Simulation summary

Si(100)-(2×1), with one H on each dimer atom, F atom (bonded to Si of the surface) of reacted hexafluorobutadiene (split into C4F5 (on Si) and F (on Si)), coverage 0.85 per nm² | PBEsol ΔSCF on r²SCAN+rVV10 geometries (remark: its lab check passed, but had no case like this; other products may be lower) | core-level F 1s binding energy (from the vacuum level of the adsorbate-free surface, calibrated to one measured line): 690.41 eV
carbon (C) (Fd-3m, No. 227), substitutional bromine, under the most favourable growth conditions for the dopant, Δμ_Br = -1.08 eV and Δμ_C = 0.12 eV relative to the elemental phases | r²SCAN with HSE06 band edges (remark: not converged with the cell's size; not checked against measurements) | formation energy with Fermi level at valence band top (charge +1): 16.95 eV | formation energy with Fermi level at valence band top (charge 0): 19.99 eV | formation energy with Fermi level at valence band top (charge -1): 24.11 eV | formation energy with Fermi level at valence band top (charge -2): 29.45 eV | formation energy with Fermi level in mid gap: 19.60 eV
splitting of chemisorbed CH3OH into adsorbed CH2OH and a hydrogen adatom on Si-terminated Mo5Si3(110) | r²SCAN+rVV10//rev-vdW-DF2 (remark: not checked against measurements) | reaction energy (each species adsorbed separately): -0.16 eV
Ni segregant at the coincidence interface between Cu(111) and β-Si3N4(0001), solute coverage 1 atom per 0.50 nm², 9:1 coincidence cell, 0° rotation, Si3N4 strained -0.3% and -0.3% | r²SCAN (remark: not checked against measurements; an idealized interface, with no sites tried inside the Si3N4) | segregation energy from a substitutional site in bulk Cu (negative if bound) (most stable site): -0.31 eV
amorphous Al2O3 with 7.2 OH/nm², reaction [C5H7O2]* + Mo(PhEt)2 → [C5H7O2]Mo(PhEt)* + PhEt (Mo(PhEt)2 = bis(ethylbenzene)molybdenum) at a full inhibitor layer of acetylacetone (enol) (bound by Hacac + OH* → C5H7O2* + H2O; 3.6 per nm²), A = 1.11 nm² per cell | rev-vdW-DF2//r²SCAN+rVV10 (remark: not checked against measurements; from a constrained structure, not a true saddle; one patch of a glass that a learned potential made; the slab has a lower form; the top may be a constrained point on the way into the layer; the true top may be higher) | transition-state energy (relative to the separated reactants): 1.75 eV
zinc blende AlN co-doped with 4.17% Ca and 4.17% Ti on the cation sites, zero pressure, one Al44Ca2Ti2N48 SQS | r²SCAN+rVV10 (remark: not checked against measurements) | lattice constant a: 4.410 Å
O7Sr3Zr2 (Cmc21, No. 36) | GGA-PBEsol (remark: this method missed its lab check) | computed band gap: 3.8 eV
clean Ru(0001), C atom (bonded to 3 H and Hf; one of 2 alike) of intact adsorbed HfCp2Me2, θ = 0.99 nm⁻² | r²SCAN on r²SCAN+rVV10 geometries (remark: at best metastable, as a reacted form is lower) | Bader charge of C (ground state): -0.46 e
bare TiN(100), reaction MoO2Cl2 → MoO2Cl2* (between the inhibitors) at a full inhibitor layer of pivalic acid (bound by tBuCOOH → C5H9O2* + ½ H2; 3.9 per nm²), less one molecule per cell,, 1.78 nm² cell, gas at 10 Pa | transition-state theory on rev-vdW-DF2//r²SCAN+rVV10 (remark: not checked against measurements; from a constrained structure, not a true saddle; the top may be a constrained point on the way into the layer; with estimated vibrations) | log10 of the reverse rate constant in s⁻¹ (400 °C): -4.3 | log10 of the reaction probability per collision (400 °C): -6.2
thermal ALD of Rh on Rh(111) from Rh(Me-amd)(CO)2, then N2O, doses: 10 Pa for 2 s then 100 Pa for 10 s, with 5 s purges, Me-amd: N,N'-dimethylacetamidinate | a mean-field microkinetic model on r²SCAN+rVV10//rev-vdW-DF2 (worse than guessing on published processes) (remark: this model missed its lab check; the model has no sink for the precursor's carbon, so any that stays limits growth; the slab's lower magnetic state isn't used; self-limited growth, with solid C favoured) | net Rh growth per cycle (300 °C): 3.9 atoms/nm²
Mo-terminated A15 Mo3Si(001) / 2.8 O atoms per nm² / Mo2Si-terminated A15 Mo3Si(001) junction, stacking from bottom to top, close-packed rows parallel | r²SCAN + Landauer transport (remark: this method missed its lab check on sharp joins of pure metals; an idealized interface) | specific resistance: 0.651 fΩ m² | mean electron reflection probability: 34.4 % | Landauer conductance per area: 0.5282 ×10¹⁵ S/m²
sinoite (disilicon dinitride oxide), nitrogen–silicon divacancy (V_N–V_Si), charge +1, spin 1, about C1 symmetry, nucleus: O with 2 Si at 1.61 to 1.65 Å, 6.53 Å from the atom with the most spin | HSE | net p spin on the atom (in its PAW sphere): 0.014 electrons
ruthenium aluminide (RuAl) (Pm-3m, No. 221), copper diffusion by exchange with a vacancy, Ru-site substitutional–vacancy pair, vacancy also on the Ru site | RPBE on r²SCAN geometries (remark: the same calculation in r2SCAN missed its lab check; an upper bound) | activation energy of diffusion at a fixed vacancy concentration: 2.04 eV
beta-gallium oxide, tellurium substitutional on oxygen, oxygen site having 3 gallium neighbours, mean distance 1.91 Å, excess of spin-up over spin-down worth 0 μB at charge +2 and 1 μB at charge +1 | r²SCAN (remark: one charge is never the lowest (negative U); this method missed its lab check) | transition level above valence band (+2/+1): 1.34 eV | transition level below conduction band (+2/+1): 1.68 eV
isolated Ti⁰–Rb⁰ atom pair, lowest electronic state found, head-on collision, vs. center-of-mass energy | scalar-relativistic r²SCAN (remark: not checked against measurements) | distance of closest approach (at 300 eV): 0.812 Å | distance of closest approach (at 1000 eV): 0.560 Å | distance of closest approach (at 3000 eV): 0.3867 Å
gas-phase dissociation SiMe2F2 → SiMeF2 + CH3 | CCSD(T)//ωB97X-D3(BJ) (remark: not checked against measurements) | bond dissociation energy at 0 K: 4.19 eV
(0001)-oriented α-quartz (SiO2) with surface fluorine at an areal density of 9.7 atoms/nm², etch step (*O)SiF3 + HCl(g) → *OH + SiClF3(g) (HCl breaking the last Si-O back bond; once the site has reacted with 1 HF), simulation cell of 1.44 nm² | HSE06-D3(BJ)//r²SCAN+rVV10 (remark: one edge is a state of the slab's back) | lowest unoccupied level of the slab (after the step, with any gaseous product gone, relative to vacuum): -2.45 eV
Sc in place of Ga paired with Sc in place of Ga at the 180° domain wall on (10-10) in wurtzite GaN, the zigzag inversion boundary IDB*, charge 0, defect at (0.333, 0.667, 0) and (-0.333, 0.333, -0.5) of the non-polar parent's cell, one defect per 99 Å² of wall, wall moving held flat | r²SCAN+rVV10 (remark: not checked against measurements) | highest overall climb for the wall to pass the defect (easier direction): 3.677 eV | highest overall climb for the wall to pass the defect (harder direction): 3.704 eV | barrier for the same area of wall without the defect: 3.439 eV
monoclinic hafnium oxide, lithium substitutional on hafnium, spin magnetic moments of 2 and 1 μB in charge states +1 and 0, respectively | HSE (remark: the same atoms are lower as another defect) | transition level above valence band (+1/0): 0.61 eV | transition level below conduction band (+1/0): 5.11 eV
gas-phase reaction Si(CH3)3(NHSi(CH3)3) + Si(NH2)4 → Si(CH3)3(NHSi(NH2)3) + Si(CH3)3(NH2), second reactant: a molecular model of an amino group; surface modeled: silicon nitride | PBE0-D3(BJ)//ωB97X-D3(BJ) (remark: not checked against measurements) | reaction enthalpy at 298 K: 1.3 kJ/mol
vapor-phase conversion of Si(CH3)4 and Zn(C2H5)2 into Si(CH2CH3)(CH3)3 and Zn(C2H5)(CH3) by exchange of ligands | transition-state theory with Eckart tunneling on PW6B95-D3(BJ)//ωB97X-D3(BJ) (remark: not checked against measurements) | log10 of the rate constant in cm³ molecule⁻¹ s⁻¹ (100 °C, high-pressure limit): -44.3 | log10 of the rate constant in cm³ molecule⁻¹ s⁻¹ (200 °C, high-pressure limit): -38.3 | log10 of the rate constant in cm³ molecule⁻¹ s⁻¹ (300 °C, high-pressure limit): -34.3 | log10 of the rate constant in cm³ molecule⁻¹ s⁻¹ (400 °C, high-pressure limit): -31.4
monoclinic zirconia, iridium substitutional on zirconium, lowest-energy structure taken separately for each charge | r²SCAN (remark: the supercell may bias an open shell's anisotropy; not checked against measurements) | slope of the formation energy with tensile biaxial strain in the (001) plane (charge 0): 91 meV/% | slope of the formation energy with tensile strain under uniaxial stress along [100] (charge 0): -6 meV/%
zinc-blende GaP (F-43m), N on P's site, neutral, 1e20 defects/cm³ | r²SCAN + T-matrix and Boltzmann transport (remark: this method missed its lab check) | mean phonon-defect scattering rate from the mass change alone (0.5 THz): 0.00053 ns⁻¹ | mean phonon-defect scattering rate from the mass change alone (1 THz): 0.0089 ns⁻¹ | mean phonon-defect scattering rate from the mass change alone (1.5 THz): 0.050 ns⁻¹ | mean phonon-defect scattering rate from the mass change alone (2 THz): 0.19 ns⁻¹ | mean phonon-defect scattering rate from the mass change alone (3 THz): 1.8 ns⁻¹
amorphous TiO2 with 4.1 OH/nm², reaction O-[C4H12NSi]* + MoCl5 → O-MoCl4* + [C4H12NSi]Cl* at a full inhibitor layer of bis(dimethylamino)dimethylsilane (bound by SiMe2(NMe2)2 + H* → SiC4H12N* + C2H7N; 2.0 per nm²), A = 1.46 nm² per cell | r²SCAN+rVV10 (remark: one patch of a glass that a learned potential made) | reacting Si-Cl distance at the transition state: 2.34 Å | reacting Mo-O distance at the transition state: 1.91 Å | reacting Si-O distance at the transition state: 1.89 Å | reacting Mo-Cl distance at the transition state: 2.48 Å